At the r2SCAN with spin–orbit coupling level, BaCaMgBi2 in Cmc2_1 (remark: The undoped crystal's own electrons and holes change the coefficient by 10 μV/K or more up to 10¹⁸ per cm³ at 300 K, up to 10¹⁹ at 600 K and up to 10²⁰ at 900 K, and the second set's often at heavier doping and lower temperature too. Those values, of which some even have their sign reversed, hang on the gap, and on giving electrons and holes the same relaxation time. r2SCAN usually makes a gap too narrow. HSE06 gives these bands a gap of 0.11 eV) shows a thermopower S (undoped, T = 300 K) of 31 μV/K, a thermopower S (undoped, T = 600 K) of 0 μV/K and a thermopower S (undoped, T = 900 K) of -11 μV/K.
At the HSE06 with spin–orbit coupling level, AlSe in P6_3/mmc shows a thermopower S (undoped, T = 900 K) of -119 μV/K.
At the HSE06 with spin–orbit coupling level, Ge2Sb2S5 in P-3m1 shows a thermopower S (undoped, T = 300 K) of -15 μV/K.
According to r2SCAN with spin–orbit coupling, Ba2SiP2 in P2_1/c (remark: The undoped crystal's own electrons and holes change the coefficient by 10 μV/K or more up to 10¹⁸ per cm³ at 600 K and up to 10¹⁹ at 900 K, and the second set's often at heavier doping and lower temperature too. Those values, of which some even have their sign reversed, hang on the gap, and on giving electrons and holes the same relaxation time. r2SCAN usually makes a gap too narrow. HSE06 gives these bands a gap of 0.80 eV) has an undoped Seebeck coefficient along the third-best conducting direction at 900 K of 16 μV/K.
According to r2SCAN with spin–orbit coupling, Ge7Si25 in P1 (remark: The undoped crystal's own electrons and holes change the coefficient by 10 μV/K or more up to 10¹⁸ per cm³ at 600 K and up to 10¹⁹ at 900 K, and the second set's often at heavier doping and lower temperature too. Those values hang on the gap, and on giving electrons and holes the same relaxation time. r2SCAN usually makes a gap too narrow. HSE06 gives these bands a gap of 1.03 eV) has an intrinsic Seebeck coefficient along the direction of highest electrical conductivity at 300 K of 355 μV/K, an undoped Seebeck coefficient along the second-best conducting direction at 300 K of -182 μV/K, an undoped Seebeck coefficient along the second-best conducting direction at 600 K of -50 μV/K and an undoped Seebeck coefficient along the second-best conducting direction at 900 K of 2 μV/K.
At the HSE06 level, TlTbSe2 in R-3m shows an intrinsic Saa(900 K) of -12 μV/K.
According to r2SCAN with spin–orbit coupling, K4ZnAs2 in R-3m (remark: The undoped crystal's own electrons and holes change the coefficient by 10 μV/K or more up to 10¹⁸ per cm³ at 900 K, and the second set's often at heavier doping and lower temperature too. Those values hang on the gap, and on giving electrons and holes the same relaxation time. r2SCAN usually makes a gap too narrow. HSE06 gives these bands a gap of 1.41 eV) has a thermopower S (undoped, T = 600 K) of -862 μV/K.
According to HSE06 with spin–orbit coupling, CuZn2InSe4 in I-42m has an intrinsic Saa(900 K) of -541 μV/K and a c-axis Seebeck coefficient αc (undoped, T = 900 K) of -545 μV/K.
At the r2SCAN with spin–orbit coupling level, Ba3CaGe2 in Ibam (remark: The undoped crystal's own electrons and holes change the coefficient by 10 μV/K or more up to 10¹⁸ per cm³ at 300 K, up to 10¹⁹ at 600 K and up to 10²⁰ at 900 K, and the second set's often at heavier doping and lower temperature too. Those values, of which some even have their sign reversed, hang on the gap, and on giving electrons and holes the same relaxation time. r2SCAN usually makes a gap too narrow. HSE06 gives these bands a gap of 0.33 eV) shows a Sb (undoped, 300 K) of 6 μV/K and a Sb (undoped, 900 K) of 59 μV/K.
At the r2SCAN with spin–orbit coupling level, InS in P63/mmc shows a thermopower S (undoped, T = 600 K) of -436 μV/K.
At the HSE06 with spin–orbit coupling level, TaNiB2 in Pnma shows an intrinsic Saa(300 K) of 1 μV/K and an intrinsic Saa(600 K) of 2 μV/K.
At the r2SCAN with spin–orbit coupling level, hexagonal Sb2Te in P-3m1 (remark: The undoped crystal's own electrons and holes change the coefficient by 10 μV/K or more up to 10¹⁹ per cm³ at 300 K, up to 10²⁰ at 600 K and up to 10²⁰ at 900 K, and the second set's often at heavier doping and lower temperature too. Those values, of which some even have their sign reversed, hang on the gap, and on giving electrons and holes the same relaxation time. r2SCAN can close a real gap) shows a thermopower S (undoped, T = 300 K) of 32 μV/K, a thermopower S (undoped, T = 600 K) of 5 μV/K and a thermopower S (undoped, T = 900 K) of -17 μV/K.
At the r2SCAN with spin–orbit coupling level, BiTe in P-3m1 (remark: The undoped crystal's own electrons and holes change the coefficient by 10 μV/K or more up to 10²⁰ per cm³ at 300 K, up to 10²⁰ at 600 K and up to 10²⁰ at 900 K, and the second set's often at heavier doping and lower temperature too. Those values, of which some even have their sign reversed, hang on the overlap, and on giving electrons and holes the same relaxation time. r2SCAN can close a real gap. HSE06 gives these bands no gap) shows an intrinsic Saa(600 K) of 13 μV/K, an intrinsic Saa(900 K) of -28 μV/K, a c-axis Seebeck coefficient αc (undoped, T = 300 K) of 3 μV/K, a c-axis Seebeck coefficient αc (undoped, T = 600 K) of -78 μV/K and a c-axis Seebeck coefficient αc (undoped, T = 900 K) of -148 μV/K.
At the HSE06 with spin–orbit coupling level, CaLaCuSe2S in Cmcm shows a c-axis Seebeck coefficient αc (undoped, T = 900 K) of -251 μV/K.
According to HSE06 with spin–orbit coupling, CsCl-type CsAu in Pm-3m has a thermopower S (undoped, T = 600 K) of 55 μV/K.
According to r2SCAN with spin–orbit coupling, Bi2Sb2S3 in R-3m (remark: The undoped crystal's own electrons and holes change the coefficient by 10 μV/K or more up to 10¹⁸ per cm³ at 300 K, up to 10²⁰ at 600 K and up to 10²⁰ at 900 K, and the second set's often at heavier doping and lower temperature too. Those values, of which some even have their sign reversed, hang on the gap, and on giving electrons and holes the same relaxation time. r2SCAN usually makes a gap too narrow. HSE06 gives these bands a gap of 0.20 eV) has a c-axis Seebeck coefficient αc (undoped, T = 300 K) of 1 μV/K.
According to HSE06 with spin–orbit coupling, AgCu2SbSe4 in I-42m has an intrinsic Saa(300 K) of -355 μV/K, an intrinsic Saa(600 K) of -172 μV/K, an intrinsic Saa(900 K) of -103 μV/K, a c-axis Seebeck coefficient αc (undoped, T = 300 K) of -364 μV/K, a c-axis Seebeck coefficient αc (undoped, T = 600 K) of -173 μV/K and a c-axis Seebeck coefficient αc (undoped, T = 900 K) of -81 μV/K.
According to r2SCAN with spin–orbit coupling, BaCaTe4 in P4/nbm (remark: The undoped crystal's own electrons and holes change the coefficient by 10 μV/K or more up to 10¹⁹ per cm³ at 600 K and up to 10¹⁹ at 900 K, and the second set's often at heavier doping and lower temperature too. Those values, of which some even have their sign reversed, hang on the gap, and on giving electrons and holes the same relaxation time. r2SCAN usually makes a gap too narrow. HSE06 gives these bands a gap of 0.80 eV) has a thermopower S (undoped, T = 300 K) of 23 μV/K.
At the r2SCAN with spin–orbit coupling level, Ge4As2Te7 in R-3m (remark: The undoped crystal's own electrons and holes change the coefficient by 10 μV/K or more up to 10¹⁸ per cm³ at 300 K, up to 10¹⁹ at 600 K and up to 10²⁰ at 900 K, and the second set's often at heavier doping and lower temperature too. Those values hang on the gap, and on giving electrons and holes the same relaxation time. r2SCAN can close a real gap) shows a thermopower S (undoped, T = 300 K) of 50 μV/K, a thermopower S (undoped, T = 600 K) of 84 μV/K and a thermopower S (undoped, T = 900 K) of 61 μV/K.
At the HSE06 with spin–orbit coupling level, hexagonal ZnIn2S4 in P-3m1 shows a c-axis Seebeck coefficient αc (undoped, T = 600 K) of -739 μV/K and a c-axis Seebeck coefficient αc (undoped, T = 900 K) of -458 μV/K.
According to HSE06 with spin–orbit coupling, Ca2Sc2Si2O in I4/mmm has an intrinsic Saa(300 K) of -66 μV/K, an intrinsic Saa(600 K) of -38 μV/K, an intrinsic Saa(900 K) of -21 μV/K, a c-axis Seebeck coefficient αc (undoped, T = 300 K) of 78 μV/K, a c-axis Seebeck coefficient αc (undoped, T = 600 K) of 106 μV/K and a c-axis Seebeck coefficient αc (undoped, T = 900 K) of 117 μV/K.
At the r2SCAN with spin–orbit coupling level, monoclinic AgSbS2 in C2/c shows a thermopower S (undoped, T = 900 K) of -347 μV/K.
According to HSE06 with spin–orbit coupling, WS2 in P-6m2 has a c-axis Seebeck coefficient αc (undoped, T = 900 K) of -145 μV/K.
At the r2SCAN with spin–orbit coupling level, YNb3S6 in P6_3/mcm (remark: The undoped crystal's own electrons and holes change the coefficient by 10 μV/K or more up to 10¹⁸ per cm³ at 600 K and up to 10¹⁹ at 900 K, and the second set's often at heavier doping and lower temperature too. Those values hang on the gap, and on giving electrons and holes the same relaxation time. r2SCAN usually makes a gap too narrow. HSE06 gives these bands a gap of 0.85 eV) shows an intrinsic Saa(300 K) of -37 μV/K, an intrinsic Saa(600 K) of -8 μV/K, a c-axis Seebeck coefficient αc (undoped, T = 600 K) of -77 μV/K and a c-axis Seebeck coefficient αc (undoped, T = 900 K) of -121 μV/K.
At the HSE06 with spin–orbit coupling level, AsTeSe2 in P1 shows a thermopower S (undoped, T = 600 K) of -154 μV/K.
At the r2SCAN with spin–orbit coupling level, BaIn2O4 in P2_1/c shows an intrinsic Seebeck coefficient along the direction of highest electrical conductivity at 900 K of -588 μV/K, an undoped Seebeck coefficient along the second-best conducting direction at 900 K of -1052 μV/K and an undoped Seebeck coefficient along the third-best conducting direction at 900 K of -1056 μV/K.
At the r2SCAN with spin–orbit coupling level, alpha-AuSe in C2/m (remark: The undoped crystal's own electrons and holes change the coefficient by 10 μV/K or more up to 10²¹ per cm³ at 300 K, up to 10²¹ at 600 K and up to 10²¹ at 900 K, and the second set's often at heavier doping and lower temperature too. Those values, of which some even have their sign reversed, hang on the overlap, and on giving electrons and holes the same relaxation time. r2SCAN can close a real gap. HSE06 gives these bands no gap) shows an undoped Seebeck coefficient along the third-best conducting direction at 300 K of 7 μV/K.
According to HSE06 with spin–orbit coupling, BaHfOS2 in P4/mmm has a thermopower S (undoped, T = 900 K) of -619 μV/K.
According to r2SCAN with spin–orbit coupling, MgOs3B4 in Cmcm (remark: The undoped crystal's own electrons and holes change the coefficient by 10 μV/K or more up to 10²¹ per cm³ at 300 K, up to 10²¹ at 600 K and up to 10²¹ at 900 K, and the second set's often at heavier doping and lower temperature too. Those values, of which some even have their sign reversed, hang on the overlap, and on giving electrons and holes the same relaxation time. r2SCAN can close a real gap. HSE06 gives these bands no gap) has a c-axis Seebeck coefficient αc (undoped, T = 900 K) of 3 μV/K.
According to r2SCAN with spin–orbit coupling, AgCuAl2O4 in P-6m2 (remark: The undoped crystal's own electrons and holes change the coefficient by 10 μV/K or more up to 10¹⁸ per cm³ at 900 K, and the second set's often at heavier doping and lower temperature too. Those values hang on the gap, and on giving electrons and holes the same relaxation time. r2SCAN usually makes a gap too narrow. HSE06 gives these bands a gap of 2.34 eV) has an intrinsic Saa(600 K) of 38 μV/K and a c-axis Seebeck coefficient αc (undoped, T = 600 K) of -1098 μV/K.
According to HSE06 with spin–orbit coupling, SrCuP in P6_3/mmc has a c-axis Seebeck coefficient αc (undoped, T = 900 K) of -8 μV/K.
At the HSE06 with spin–orbit coupling level, Hf2Pt2GaSb in I-42d shows an intrinsic Saa(600 K) of -26 μV/K.